DFT results

r²SCAN run on Te2SeO7 in Pmn21 finished: calculated E_gap = 3.61 eV
HSE run on Ag2HgSiSe4 in I-4 finished: magnetization M = 0.00 μB per atom
HSE run on zinc fluorotitanate in Fm-3m finished: calculated smallest direct gap = 6.67 eV
r²SCAN run on intermetallic Mn5Co2 in C2/m finished: largest site-resolved magnetic moment = 3.41 Bohr magnetons, μ_0M_s = 0.00 T, absolute value of the spin polarization at E_F = 0.00 %